Simulation summary

r2SCAN predicts that one N atom replacing one O atom in amorphous In-Zn oxide (In:Zn atomic ratio 2:1) (first shell of the O site before the defect is introduced: Zn at 1.90 Å, In at 2.05 and 2.08 Å) (remark: a learned potential made the glass; not checked against measurements, and a related check on crystals missed; one site in one model; includes a lasting rearrangement of the glass) has an incorporation energy of ½N2 into the O vacancy (initial charge 0, final charge -1, Fermi energy at the CBM, negative if exothermic) of 1.10 eV and an incorporation energy of ½N2 into the O vacancy (initial charge +2, final charge -1, Fermi energy at the CBM, negative if exothermic) of 2.14 eV.
HSE06 (relaxed in HSE06) predicts that the F_O defect in melt-quenched amorphous InGaZnO4 (quench rate: 3 K/ps) (O site coordinated by one Ga (1.85 Å), one Zn (1.96 Å) and two In (2.16, 2.38 Å) in the pristine host) (remark: a learned potential made the glass; not checked against measurements; one site in one model) has an incorporation energy of ½F2 into the O vacancy (initial charge 0, final charge +1, Fermi energy at the CBM, negative if exothermic) of -3.63 eV and an incorporation energy of ½F2 into the O vacancy (initial charge +2, final charge +1, Fermi energy at the CBM, negative if exothermic) of -5.33 eV.
HSE06 gives one Cl atom replacing one O atom in amorphous In-Zn oxide (In:Zn atomic ratio 5:1) (first shell of the O site before the defect is introduced: Zn at 1.93 Å, In at 2.10 and 2.14 Å) (remark: a learned potential made the glass; not checked against measurements; one site in one model) an incorporation energy of ½Cl2 into the O vacancy (initial charge 0, final charge +1, Fermi energy at the CBM, negative if exothermic) of -2.85 eV and an incorporation energy of ½Cl2 into the O vacancy (initial charge +2, final charge +1, Fermi energy at the CBM, negative if exothermic) of -1.40 eV.
HSE06 predicts that fluorine substituting for oxygen in amorphous Ga2O3 (at the position of a host O atom formerly bound to Ga (1.83 Å), Ga (1.93 Å) and Ga (1.95 Å)) (remark: a learned potential made the glass; not checked against measurements; one site in one model) has an incorporation energy of ½F2 into the O vacancy (initial charge 0, final charge +1, Fermi energy at the CBM, negative if exothermic) of -4.03 eV and an incorporation energy of ½F2 into the O vacancy (initial charge +2, final charge +1, Fermi energy at the CBM, negative if exothermic) of -5.16 eV.
HSE06 (relaxed in HSE06) predicts that one Cl atom replacing one O atom in amorphous In-Ga oxide (In:Ga atomic ratio 3:1) (on a host O site, original nearest neighbours Ga (1.84 Å), Ga (1.98 Å), In (2.24 Å) and In (2.43 Å)) (remark: a learned potential made the glass; not checked against measurements; one site in one model; includes a lasting rearrangement of the glass) has an incorporation energy of ½Cl2 into the O vacancy (initial charge +2, final charge +1, Fermi energy at the CBM, negative if exothermic) of -0.91 eV.
HISS predicts that one N atom replacing one O atom in amorphous Ga-Zn oxide (Ga:Zn atomic ratio 1:1) (first shell of the O site before the defect is introduced: Ga at 1.80 Å, Zn at 1.85 and 1.96 Å) (remark: a learned potential made the glass; not checked against measurements, and a related check on crystals missed; one site in one model) has an incorporation energy of ½N2 into the O vacancy (initial charge 0, final charge -1, Fermi energy at the CBM, negative if exothermic) of -0.11 eV and an incorporation energy of ½N2 into the O vacancy (initial charge +2, final charge -1, Fermi energy at the CBM, negative if exothermic) of -2.38 eV.
HSE06 (relaxed in HSE06) gives the O-site N dopant in amorphous InGaZnO (In/Ga/Zn = 1/3/2) (on O site, pre-defect bond distances 1.89 Å to Ga and 1.99/1.99/2.00 Å to Zn) (remark: a learned potential made the glass; not checked against measurements, and a related check on crystals missed; one site in one model) an incorporation energy of ½N2 into the O vacancy (initial charge 0, final charge -1, Fermi energy at the CBM, negative if exothermic) of -0.06 eV and an incorporation energy of ½N2 into the O vacancy (initial charge +2, final charge -1, Fermi energy at the CBM, negative if exothermic) of 0.29 eV.
HSE06 (relaxed in HSE06) predicts that N on O's site in amorphous Ga-Zn oxide (Ga:Zn = 1:5) (at an O site originally bonded to Zn at 1.90 Å, Zn at 1.95 Å, Zn at 1.99 Å, Zn at 2.06 Å) (remark: a learned potential made the glass; not checked against measurements, and a related check on crystals missed; one site in one model) has an incorporation energy of ½N2 into the O vacancy (initial charge 0, final charge -1, Fermi energy at the CBM, negative if exothermic) of -0.13 eV and an incorporation energy of ½N2 into the O vacancy (initial charge +2, final charge -1, Fermi energy at the CBM, negative if exothermic) of -0.76 eV.